DFT results

According to r2SCAN+rVV10, Cs$_3$Rb$_2$OBr$_3$ (P4/mmm, No. 123) has a volume of 41 Å³/atom.
At the r2SCAN+rVV10 level, FeClF (Pmmn, No. 59) shows a volume of 18 Å³/atom.